Simulation summary

* MgO, hydrogen-gallium pair (H_i–Ga_Mg), charge -1, spin 1/2, about C3v symmetry, nucleus: Mg with 1 H at 1.84 Å and 6 O at 2.11 to 2.25 Å, 2.88 Å from the atom with the most spin, mean of 3 alike: PBEsol on HSE06 geometries (remark: this charge is never the stable one; the isotropic part lacks core polarization) ²⁵Mg isotropic hyperfine coupling constant -1.14 MHz, axial component b of the ²⁵Mg hyperfine tensor (A∥ = A_iso + 2b) -0.40 MHz
* Ir(111) clean surface, reaction NH2* → NH* + H* (ligand's decomposition on a metal; following NH3 → NH2* + H), 1.02 nm² slab cell: rev-vdW-DF2//r²SCAN+rVV10 (remark: not checked against measurements) reaction energy (negative = exothermic) -0.02 eV
* diamond-cubic Ge (Fd-3m), Al on Ge's site next to N on Ge's site, at the measured lattice, charge -2, Cs symmetry, local vibrational mode: the 3rd highest of 5: r2SCAN (remark: the cell may be too small) change in harmonic vibrational frequency on ¹⁵N labelling of the ¹⁴N atom of the defect -1.1 cm⁻¹
* NbC (Fm-3m), Zn migration by the vacancy mechanism, on C's site, paired with a vacancy of C: r2SCAN (remark: not checked against measurements; activation energies built on it missed their lab check) migration energy for three-dimensional diffusion 2.58 eV, maximum saddle-point energy of the dopant-moving jumps, with the lowest dopant–vacancy pair as zero 2.50 eV
* AlN, oxygen-hafnium pair (O_N–Hf_Al), charge -1, spin 1/2, about Cs symmetry, nucleus: N with 3 Al at 1.86 to 1.89 Å and 1 Hf at 2.09 Å, 2.09 Å from the atom with the most spin, mean of 2 alike: DD-PBE0 on HSE06 geometries isotropic ¹⁴N hfcc 0.74 MHz, axial part b of the ¹⁴N hyperfine interaction (A∥ = a_iso + 2b) 1.34 MHz, CQ(¹⁴N) -0.83 MHz, net spin within the atom's Voronoi cell 0.042 electrons
* gas-phase abstraction Rh(MeCp)(chd) + NH2 → Rh(cyclo[CH2CHCHCHCHCH])(MeCp) + NH3, chd: 1,3-cyclohexadiene: ωB97M-V//ωB97X-D3(BJ) (remark: this method missed its lab check on activation energies) 298 K activation enthalpy for the doublet channel measured from the separated-reactant asymptote -3.5 kJ/mol
* a-SiO2 (4.1 OH/nm²), band of the bend of OH bonded to Si (the higher in wavenumber of 2 such; one mode per cell) at the reacting site before the step O-H* + SiMe3Cl → O-SiMe3* + HCl, lateral cell size 1.5 nm²: r²SCAN+rVV10 (remark: not checked against measurements; one small patch, and a learned potential made the glass) IIR per cell (E ⊥ surface) 8.9 km/mol
* ferroelectric orthorhombic HfO2, hydrogen-titanium pair (H_i–Ti_Hf), charge +2, spin 1/2, about C1 symmetry, nucleus: Ti with 7 O at 1.89 to 2.43 Å and 1 H at 2.33 Å, part of the defect, 2.07 Å from the atom with the most spin: DD-PBE0 on HSE06 geometries (remark: not checked against measurements; the electron may be partly the host's own) quadrupole coupling constant eQV_zz/h for titanium-47 39.4 MHz
* Se (one atom) on suspended graphene with a 21.8° tilt boundary of pentagons and heptagons: r²SCAN+rVV10 (remark: bonds of the sheet break open; the atom probably desorbs more easily than it passes) ZPE correction to the penetration barrier, from the adsorbed state 0.02 eV
* O-deficient site (V_O) with 2 F added, close to the a-Al2O3/a-SiO2 interface, 1.7 angstroms inside the SiO2 (amorphous) from interface 1: r2SCAN (remark: one site in one model; includes a wider rearrangement of the stack; not checked against measurements) energy released on binding 2 free F atoms at constant charge +1 9.95 eV, energy released on binding 2 free F atoms at constant charge 0 11.33 eV, energy required to remove 2 F as free atoms, with EF at the VBM of amorphous Al2O3 7.85 eV, total detachment energy of 2 F to free atoms, Fermi level at midgap of amorphous Al2O3 11.33 eV, Eb relative to 2 free F atoms (positive if bound), EF at the CBM of a-Al2O3 11.33 eV
* wurtzite Al0.75Y0.25N(0001) thin-film capacitor with its top and bottom W(110) electrodes shorted together, 8 layers of cations, ordered alloy, minority-cation zigzag chains, bcc W electrode at the film's in-plane lattice constant, monodomain: PBEsol with a finer k-mesh on r²SCAN+rVV10 geometries (remark: the same calculation in HSE06 missed its lab check; the electrode is strained by up to 5.4%; an interface reacted) n-type Schottky barrier with polarisation pointing away from the interface 0.49 eV, n-type Schottky barrier with polarisation pointing towards the interface 1.27 eV, hole Schottky barrier height with polarization pointing away from the interface 2.25 eV, hole barrier Φh at the interface with positive bound polarization charge 1.46 eV
* β-Si3N4(0001) surface with 6.0 OH/nm² and 6.0 NH/nm², ordered monolayer of the silanetriol C7H10O3Si (O-H* + R-Si(OH)3 → O-Si(OH)2R* + H2O, R = benzyl): rev-vdW-DF2 (remark: not checked against measurements; the silanes aren't cross-linked; the uncoated surface has a lower, rebuilt form; a small difference, which magnifies errors) ΔE_rxn per additional molecule for a coverage change from 2.00 to 4.00 nm⁻² (exothermic if negative) -0.7 eV
* product complex of the gas-phase protolysis Ru(Me-amd)2(CO)2 + HI → Ru(Me-amd)I(CO)2 + HMe-amd, singlet; HMe-amd: N,N'-dimethylacetamidine, Me-amd: N,N'-dimethylacetamidinate: ωB97X-D3(BJ) d(H–N) for the bond formed by the reaction 1.01 Å, H-N Mayer bond order (bond formed by the reaction) 0.91
* amorphous Ga-Zn oxide (Ga:Zn = 2:1), O atom (bonded to 2 Ga and 2 Zn; to 2 Ga and 1 Zn without the defect; 3.26 Å from the defect) at interstitial H (charge +1; as a hydroxyl; nearest metals Ga at 2.3 Å, Zn at 2.6 Å, Zn at 2.6 Å, Ga at 3.0 Å and Zn at 3.3 Å): r2SCAN (remark: not checked against measurements; a learned potential made the glass; without the cell's charged background, about 0.2 eV higher per unit of positive charge; with the core hole its sign may differ) ΔEB(O 1s, initial state) with respect to the pristine-film O average 0.29 eV, defect-induced initial-state shift in the O 1s binding energy of the same atom 0.33 eV
* dissociation of adsorbed Ni(CO)4 into adsorbed Ni(CO)3 and CO on the Al-terminated Ni2Al3(10-11) surface: rev-vdW-DF2 (remark: this method puts whole depositions too far uphill; a bond is so stretched that an adsorbate may be little more than its pieces) reaction energy with each species adsorbed separately -0.70 eV
* reaction Sc(Me-amd)3* → Sc(Me-amd)2* + Me-amd* on Al/Sc-terminated Al3Sc(111) precovered with 2.0 Me-amd per nm², 2.03 nm² cell, Me-amd: N,N'-dimethylacetamidinate: harmonic transition-state theory on optB88-vdW//rev-vdW-DF2 (remark: the same calculation in rev-vdW-DF2 missed its lab check on clean surfaces' barriers; the layer rearranges into a higher form than its reference, and a lower one may exist; any barrier to entering the layer is left out; may be too fast, as any rise to the separated fragments isn't counted) log₁₀ of the reaction probability per gas-surface collision at 300 °C, without blocking by the layer -9.4
* α-Al2O3 (R-3c), C on Al's site next to Mg on Al's site, charge +3, spin 3/2, about C1 symmetry, nucleus: C with 3 O at 1.28 to 1.31 Å, part of the defect, 2.8 Å from the atom with the most spin: r²SCAN on HSE06 geometries (remark: the ground state is unsure) net spin within the atom's Voronoi cell 0.005 electrons
* diamond (C), carbon-carbon pair (C_i–C_i), charge 0, C1 symmetry, local vibrational mode: the 2nd highest of 5 found about its light atoms: HSE06 at r²SCAN's lattice (remark: the defect has a further local mode, which wasn't calculated) harmonic vibrational wavenumber 1881 cm⁻¹
* Rh(cycloocta-1,5-diene)(C5H5)_ads → Rh(cyclo[CH2CH2CHCHCH2CHCHCH])(C5H5)_ads + H_ads on the (211) facet of rhodium, cod: 1,5-cyclooctadiene: harmonic transition-state theory on rev-vdW-DF2 (remark: this method missed its lab check on barriers; an adsorbate's ring lies on the surface, and has nearly left its metal) lg(k_fwd/s⁻¹) at 200 °C 9.7, lg(k_fwd/s⁻¹) at 300 °C 10.3, lg(k_fwd/s⁻¹) at 400 °C 10.7, log10 of the backward rate constant in site⁻¹ s⁻¹ at 300 °C and unit coverages -1.2
* GaN, vacancy-oxygen pair (V_Ga–O_N), spin-polarized, total moment 2 μB at charge state 0 and 1 μB at charge state -1: r²SCAN + one-dimensional multiphonon theory with HSE06 coupling (remark: the spin is unsure; from an extrapolated curve; other routes probably dominate; such values missed their lab check badly, and real capture can be far faster) direct multiphonon electron capture cross-section at 300 K, charge state 0 7.7e-24 cm²
* an extra Sr atom in hydrogenated amorphous silicon carbide (SiC:H) with 42% H, mean over cells' lowest sites: DD-PBE0 on r²SCAN geometries (remark: not checked against measurements; the glass is a bond-switching model; a charge between them is left out, as it didn't stay on the guest) (2+/0) defect level above the top of the valence band 1.75 eV
* planar-constrained hexagonal h-ZnO doped with Zr on 2.08% of cation sites and charge-balanced by 2.08% cation vacancies, zero stress, one Zn46ZrO48 special quasirandom structure (SQS): HSE06 on r²SCAN+rVV10 geometries (remark: this method missed its lab check) theoretical E_gap (counting any defect levels) 2.72 eV
* bare W(110), C atom (in C2H6In; bonded to 3 H and In; one of 2 alike) of the adsorbed product of the step InMe3 → InMe2* + Me*, coverage 0.88 per nm²: PBEsol ΔSCF on r²SCAN+rVV10 geometries (remark: its lab check passed, but had no case like this; the product may have lower forms) C 1s core-level binding energy (CLBE, Fermi-level reference, aligned to one measured peak) 283.08 eV
* hydrogen-terminated Si(001)-2×1 surface with an in-plane strain of −3.0%, neutral N atom on Si's site, periodic cell with a 2.22 nm² cross section: rev-vdW-DF2//r²SCAN+rVV10 (remark: r2SCAN+rVV10 missed its lab check; includes a rearrangement of the surface) segregation energy from the ninth atomic layer to the top atomic layer (negative if favourable) -0.68 eV, E(layer 3, between dimer rows) − E(layer 9), negative if favorable 0.27 eV, segregation energy L9 → L3 (under a dimer row), negative if segregation is favoured -0.42 eV, segregation energy from the ninth atomic layer to the fourth atomic layer (between the dimer rows), negative if favorable 0.16 eV, segregation energy, ninth to fourth atomic layer beneath a dimer row, negative values favorable -0.39 eV, E(layer 6) − E(layer 9), negative if favorable 0.02 eV
* heavily Mg-doped InAlP2 (P-4m2) with 3.12% substitution on the In sublattice (3.4×10²⁰ cm⁻³), ordered alloy, neutral dopants in a periodic supercell, undoped r2SCAN lattice parameters, without SOC: TASK on r²SCAN geometries (remark: the same calculation in HSE06 missed its lab check; the band edge that is followed isn't the host's outermost in this method) theoretical ΔEg on doping (host-like band edges) 0.002 eV
* a-Ga2O3, Ga atom (bonded to 5 O at 1.89 to 2.06 Å), pristine, quenched model 7: r²SCAN with semicore states (remark: such values missed their lab check; a learned potential made the glass) ⁷¹Ga quadrupole coupling constant (C_Q) 17.7 MHz
* Si4O5N2/Si(001) stack, O atom (bonded to 2 Si at 1.62 Å with an angle of 175°; 4.9 Å from the defect's centre; 0.5 Å into the amorphous Si4O5N2 from the interface) at an O vacancy (charge 0; 4.7 Å into the amorphous Si4O5N2 from the interface) in a stack: HSE06 (remark: one small model of the interface) ground-state O partial charge from intrinsic atomic orbitals -0.90 e
* amorphous oxide of Ga and Zn in the atomic ratio 1:1, Zn atom (bonded to 5 O at 2.00 to 2.13 Å), pristine, quenched model 5: r²SCAN with semicore states (remark: such values missed their lab check; a learned potential made the glass) QCC C_Q for Zn-67 26.2 MHz
* single Ru adatom at a square-microfaceted A step of Ru(0001) whose edge has Co in every third site: r²SCAN+rVV10 (remark: this method missed its lab check on barriers; the program warned about an electronic state; functionals disagree on its spin; the added element's arrangement is assumed) activation energy for adatom hopping along the foot of the step 1.161 eV
* SiO2/Si(001) stack, Si atom (bonded to 1 H at 1.69 Å and 4 Si at 2.34 to 2.54 Å; bonded to the added H; 8.0 Å into the Si from the other interface) at interstitial H (charge -1; 8.9 Å into the Si from the interface) in a stack: r²SCAN ΔSCF on HSE06 geometries (remark: atoms' shifts narrowly missed their lab check; one small model of the interface; the frozen core made Si's shifts 12% too large in test molecules) Si 2p core-level shift relative to the same atom in the defect-free structure -0.49 eV
* thermal ALD of CuAl2 on Al/Cu-terminated θ-CuAl2(101) from Cu(P(CH3)3)Cp, then Al(CH3)2Cl, then H2, doses: 10 Pa for 2 s then 100 Pa for 10 s then 100 Pa for 10 s, with 5 s purges: a mean-field microkinetic model on rev-vdW-DF2 (worse than guessing on published processes) (remark: this model missed its lab check; the precursor already loosens a ligand as it lands; the model has no sink for the precursor's carbon, so any that stays limits growth; saturation is unsure, as dense layers rebuild the surface; self-limited growth, off the film's composition; the amount may depend on the film's assumed reach) net Al atom uptake per ALD cycle at 300 °C 29 atoms/nm², net Cu atom uptake per ALD cycle at 300 °C 28 atoms/nm²
* dimerized 2×1 (100) surface of Si0.5Ge0.5 with one hydrogen atom chemisorbed on each dimer atom, band of the antisymmetric C-H stretch of CH3 bonded to C (6 modes per cell) at the reacting site after the step Si-H* + Hf(NEtMe)4 → Si-Hf(NEtMe)3* + HNEtMe, lateral cell size 1.2 nm²: r²SCAN+rVV10 (remark: one random arrangement of the alloy; the product may have lower forms) mean bond distance of the stretching bonds 1.093 Å, Cartesian spring constant between the bonded atoms along the internuclear axis 29.7 eV/Å²